Relaxed structures from a DFT study of an O vacancy near the interface of amorphous Al2O3 on monolayer MoS2

They can include metastable forms and reference structures, such as a clean host or a free molecule. Learned potentials proposed many of the starting structures, and made any amorphous part.

A periodic cell (Al120H16Mo32O187S64), relaxed in HSE06+D3(BJ):
419
Lattice="12.6898 10.9897 0 -12.6898 10.9897 0 0 0 19.6064" pbc="T T T"
S 0.331 7.246 1.542
S 0.308 1.772 1.615
S -4.436 4.502 1.556
S -1.253 4.501 1.556
S 1.905 4.497 1.581
S 5.084 4.498 1.559
S -6.022 7.245 1.567
S 3.509 7.238 1.555
S 6.671 7.245 1.564
S -2.855 7.257 1.556
S -10.759 9.984 1.58
S -7.597 9.989 1.563
S -4.435 9.995 1.562
S -1.286 9.999 1.569
S 1.933 9.988 1.574
S 5.094 9.991 1.558
S 8.257 9.993 1.561
S 11.405 9.996 1.571
S -9.181 12.746 1.56
S -6.017 12.745 1.558
S -2.848 12.746 1.566
S 3.507 12.749 1.56
S 6.671 12.746 1.556
S 9.842 12.745 1.563
S 0.306 12.766 1.617
S -4.433 15.491 1.558
S -1.254 15.493 1.562
S 1.903 15.49 1.588
S 5.081 15.489 1.562
S -2.853 18.244 1.558
S 0.329 18.235 1.552
S 3.505 18.227 1.564
Mo -2.845 3.596 3.095
Mo 0.321 3.603 3.13
Mo 3.501 3.584 3.104
Mo -4.434 6.33 3.095
Mo -1.258 6.338 3.082
Mo 1.916 6.337 3.093
Mo 5.085 6.323 3.102
Mo -9.175 9.064 3.102
Mo -6.013 9.079 3.105
Mo -2.852 9.084 3.108
Mo 0.311 9.074 3.083
Mo 3.516 9.064 3.096
Mo 6.676 9.079 3.101
Mo 9.837 9.082 3.108
Mo -10.77 11.835 3.097
Mo -7.601 11.826 3.096
Mo -4.438 11.827 3.098
Mo -1.269 11.823 3.112
Mo 1.919 11.836 3.096
Mo 5.087 11.826 3.095
Mo 8.251 11.827 3.095
Mo 11.421 11.823 3.11
Mo -6.02 14.574 3.099
Mo -2.845 14.586 3.1
Mo 0.319 14.594 3.135
Mo 3.5 14.574 3.108
Mo 6.669 14.575 3.1
Mo -4.432 17.319 3.096
Mo -1.261 17.328 3.09
Mo 1.913 17.326 3.103
Mo 5.085 17.313 3.107
Mo 0.309 20.063 3.091
S 0.327 1.755 4.647
S -4.431 4.499 4.637
S -1.271 4.534 4.629
S 1.921 4.517 4.649
S 5.087 4.494 4.643
S -6.015 7.244 4.641
S -2.84 7.247 4.627
S 3.501 7.24 4.639
S 6.673 7.245 4.638
S 0.326 7.251 4.624
S -10.786 9.981 4.593
S -7.599 9.997 4.641
S -4.433 10 4.647
S -1.258 9.99 4.64
S 1.905 9.979 4.588
S 5.089 9.996 4.637
S 8.254 10 4.645
S 11.427 9.994 4.643
S -9.181 12.737 4.627
S -6.02 12.744 4.639
S 0.327 12.743 4.649
S 3.507 12.735 4.628
S 6.669 12.742 4.637
S -2.854 12.752 4.632
S 9.834 12.753 4.628
S -4.433 15.49 4.64
S -1.273 15.524 4.638
S 5.087 15.482 4.646
S -2.844 18.236 4.634
S 0.318 18.24 4.638
S 3.501 18.23 4.647
S 1.92 15.504 4.655
H -10.672 10.592 6.595
H 1.979 10.614 6.591
H -4.295 6.888 6.767
H -4.449 18.061 6.803
H 9.139 12.946 7.07
H -3.547 13.069 7.113
O -1.268 3.468 7.338
H -9.462 13.297 7.318
H 3.196 13.354 7.307
O -1.252 14.526 7.343
O 2.263 2.604 7.364
O 2.23 13.635 7.353
O -10.354 10.884 7.459
O 2.297 10.88 7.463
O -1.951 19.884 7.599
O -1.016 6.551 7.689
O -4.131 6.832 7.715
O -2.108 9.119 7.665
O -4.255 17.927 7.737
O -0.301 0.568 7.847
O -7.948 13.011 7.785
O 4.715 13.006 7.773
O 0.766 8.878 7.864
O -0.308 11.629 7.854
O 9.51 12.599 7.883
O -3.169 12.675 7.901
O 0.886 19.833 7.891
O -6.058 15.54 8.021
O 6.582 15.55 8.034
Al -0.891 16.061 8.038
O 0.979 16.418 8.03
O 3.852 4.764 8.124
Al -0.663 4.862 8.113
O 1.089 5.316 8.069
O 3.796 15.762 8.125
Al -2.409 18.308 8.131
Al 1.374 1.271 8.23
Al -1.37 1.989 8.197
Al -2.425 7.527 8.191
Al -0.671 9.866 8.227
Al 1.378 12.285 8.228
Al -1.352 13.062 8.21
Al -0.617 20.753 8.222
Al 0.785 7.123 8.303
O 2.728 7.551 8.325
O 4.554 9.875 8.432
Al -7.438 14.58 8.414
Al 5.197 14.573 8.411
Al 1.087 18.152 8.445
O 2.876 18.569 8.405
Al 2.204 4.022 8.484
Al -10.048 9.411 8.51
Al 2.525 9.355 8.476
O -8.107 9.884 8.457
Al 2.069 15.046 8.494
Al -5.531 6.044 8.62
O -7.013 7.13 8.604
O 5.595 7.117 8.602
Al -5.588 17.056 8.619
Al -7.496 11.603 8.712
Al 5.16 11.586 8.692
Al 3.948 6.391 8.782
Al 4.06 17.35 8.808
O 6.836 12.047 9.114
O -5.828 12.062 9.131
O 0.517 2.716 9.195
O 0.54 13.756 9.194
Al -7.122 8.716 9.395
Al 5.521 8.711 9.376
Al -4.111 12.397 9.399
Al 8.555 12.364 9.386
O -10.29 12.069 9.667
O 2.4 12.095 9.664
O -1.096 4.81 9.845
O -1.083 15.848 9.841
O -2.564 7.199 9.893
O -2.559 18.188 9.887
O -1.768 1.896 9.955
O 0.252 7.297 10.002
O -0.644 9.895 10.01
O -1.747 12.929 9.967
O 0.283 18.3 10.007
O -0.629 20.86 10.001
O 9.382 11.005 10.145
O 2.63 3.727 10.169
O 6.886 9.336 10.241
O -5.764 9.351 10.25
O 2.174 9.646 10.236
O -3.288 11.041 10.162
O 5.231 14.338 10.2
O -7.425 14.357 10.204
O 2.595 14.773 10.17
O -5.056 6.165 10.317
O -10.475 9.647 10.263
O -5.082 17.166 10.315
O 3.701 6.136 10.537
O -7.79 11.522 10.517
O 4.88 11.507 10.504
O 8.042 13.545 10.616
O -4.638 13.564 10.635
O 3.755 17.132 10.552
Al 1.622 2.341 10.651
Al -0.897 3.269 10.682
Al -1.14 6.386 10.743
Al 1.627 13.353 10.657
Al -0.885 14.316 10.676
Al 11.264 11.25 10.802
Al -1.412 11.285 10.812
Al -1.137 17.401 10.753
O -7.995 8.555 10.91
O 4.655 8.55 10.897
Al 0.598 8.835 10.902
Al -6.447 12.912 10.862
Al 6.222 12.89 10.851
Al 0.621 19.847 10.928
Al -9.52 11.136 10.976
Al 3.144 11.12 10.95
Al 4.004 4.426 11.111
Al -4.41 10.104 11.083
Al 8.245 10.083 11.064
Al 3.999 15.41 11.117
Al -3.725 7.135 11.318
Al -3.734 18.119 11.299
O 0.213 0.88 11.385
O 0.23 11.888 11.382
Al 3.435 7.535 11.64
Al 5.648 9.944 11.732
Al 3.467 18.534 11.652
O 0.506 3.214 11.832
Al -5.823 5.592 11.786
O -3.486 8.827 11.835
O 9.182 8.821 11.822
Al -7.012 9.952 11.753
O 0.504 14.221 11.841
Al -5.836 16.594 11.789
O -2.118 3.529 12.015
O -5.584 11.161 11.998
O 7.083 11.155 11.977
Al 8.862 14.093 12.046
O -2.116 14.56 12.013
O -2.419 6.223 12.096
O 1.778 7.914 12.127
O -10.048 12.641 12.147
O 2.644 12.66 12.146
Al -3.818 14.119 12.06
O -2.412 17.254 12.117
O 1.799 18.906 12.132
O -0.098 5.678 12.233
O -0.092 16.686 12.24
O 5.336 4.952 12.283
O -0.609 8.41 12.309
O 5.349 15.929 12.28
O -0.595 19.405 12.311
O -8.733 10.344 12.436
O 3.928 10.341 12.42
O -2.009 10.832 12.486
O 10.677 10.808 12.479
O 2.89 4.362 12.64
O -6.773 13.261 12.619
O 5.913 13.256 12.611
O 2.896 15.361 12.645
O -4.948 4.3 12.669
O -4.919 6.78 12.73
O 7.765 6.787 12.73
O -4.959 15.302 12.675
Al 0.781 1.52 12.913
Al 0.784 12.527 12.912
Al -2.102 9.116 13.017
Al -2.122 20.077 12.99
Al 1.021 4.413 13.084
Al -1.718 4.928 13.078
Al 0.479 7.15 13.112
Al 1.024 15.414 13.091
Al -1.715 15.946 13.087
Al 0.496 18.146 13.126
O -6.44 9.018 13.185
O 6.229 9.018 13.169
O -3.823 12.799 13.193
O 8.86 12.771 13.176
O 4.026 7.123 13.319
O 4.046 18.114 13.328
Al -5.56 12.238 13.608
Al 7.121 12.227 13.595
Al -9.467 13.689 13.618
Al 3.224 13.694 13.618
Al -2.334 12.035 13.696
Al 10.354 12.017 13.687
Al -6.576 14.795 13.678
Al 6.118 14.789 13.673
O -11.243 11.012 13.792
O 1.442 11.027 13.791
Al -9.507 10.826 13.877
Al 3.174 10.832 13.866
Al 3.405 5.582 14.004
Al 3.413 16.574 14.011
O -0.662 1.535 14.069
O 1.495 2.843 14.126
Al -4.545 5.711 14.089
O 1.574 5.866 14.123
Al 4.93 8.401 14.146
O -0.661 12.54 14.07
O 1.498 13.845 14.132
Al -4.553 16.709 14.089
O 1.586 16.865 14.127
Al -7.743 8.402 14.159
O -0.484 4.334 14.29
O -3.018 4.79 14.294
O -0.482 15.339 14.296
O -3.023 15.79 14.294
O 9.502 8.639 14.441
O -3.198 8.652 14.448
O 4.364 3.871 14.47
O 4.369 14.862 14.472
O -0.581 7.138 14.643
O -0.564 18.137 14.65
Al -5.168 9.145 14.74
Al 7.511 9.138 14.729
O -8.925 12.285 14.661
O 3.765 12.286 14.655
O -5.706 10.906 14.786
O 6.978 10.897 14.774
O -5.778 13.602 14.808
O 6.915 13.593 14.799
O -6.106 16.232 14.79
O 6.593 16.226 14.787
O -8.992 9.497 14.931
O 3.686 9.501 14.92
O -0.949 9.746 14.887
O -0.945 20.74 14.919
Al -12.393 10.937 15.102
Al 0.288 10.942 15.093
O -2.882 11.414 15.195
O 9.803 11.412 15.19
Al -0.076 2.821 15.369
Al -0.075 13.819 15.372
O -6.626 8.244 15.486
O 6.051 8.241 15.472
Al 0.085 5.634 15.64
O -4.182 6.556 15.692
Al -2.52 7.117 15.727
Al 0.082 16.63 15.651
O -4.194 17.552 15.694
Al -2.532 18.113 15.731
O 3.66 5.845 15.799
O 3.666 16.836 15.805
Al -2.745 4.339 16.014
Al -0.124 8.369 15.964
Al -2.628 9.789 15.999
Al 10.066 9.789 15.994
Al -2.75 15.334 16.014
Al -0.125 19.362 15.979
O 0.534 1.29 16.247
O -1.86 2.808 16.209
Al 4.461 4.323 16.229
O 1.172 9.62 16.178
O 0.525 12.28 16.246
O -1.863 13.803 16.209
Al 4.461 15.31 16.233
O 1.184 20.606 16.189
O -1.647 5.662 16.38
O -4.411 9.622 16.407
O 8.277 9.615 16.391
Al -8.574 12.423 16.408
Al 4.113 12.42 16.401
O -1.653 16.658 16.379
O 0.706 4.107 16.455
Al -9.777 9.522 16.504
Al 2.902 9.524 16.491
O 0.704 15.101 16.463
Al -5.555 5.498 16.567
O 0.994 6.996 16.585
Al -5.586 11.008 16.623
Al 7.102 11.003 16.611
Al -5.629 13.739 16.568
Al 7.061 13.733 16.56
Al -5.561 16.493 16.569
O 0.994 17.985 16.602
O -1.765 8.339 16.74
Al -2.807 12.376 16.659
Al 9.88 12.373 16.654
O -1.771 19.326 16.749
O 3.393 3.011 16.813
O -4.316 4.122 16.759
O 3.392 13.998 16.811
O -4.319 15.119 16.762
O -6.918 12.298 16.869
O 5.769 12.294 16.86
O -6.745 15.07 17.033
O 5.948 15.065 17.029
Al 2.661 6.609 17.088
O -4.494 12.426 17.122
O 8.192 12.419 17.115
Al 2.665 17.597 17.096
Al -7.078 8.068 17.171
Al 5.602 8.07 17.159
O -9.652 11.188 17.2
O 3.031 11.187 17.191
O -9.017 8.13 17.303
O 3.664 8.134 17.292
O -2.088 10.978 17.455
O 10.594 10.978 17.457
Al 2 3.824 17.595
O -6.328 6.638 17.645
O 6.35 6.644 17.642
Al 2.002 14.812 17.598
O -6.7 9.772 17.682
O 5.988 9.772 17.67
Al -11.3 11.781 17.674
Al 1.385 11.782 17.67
H -1.317 10.846 18.033
H 11.367 10.849 18.032
O 2.634 5.293 18.19
O 2.642 16.277 18.194
H -7.189 10.198 18.389
H 5.498 10.202 18.374
O 1.558 2.369 18.55
O 1.558 13.356 18.551
O -12.342 10.844 18.665
O 0.348 10.841 18.662
H 0.621 10.095 19.191
H 0.616 21.081 19.186
H 1.015 2.383 19.354
H 1.015 13.369 19.354
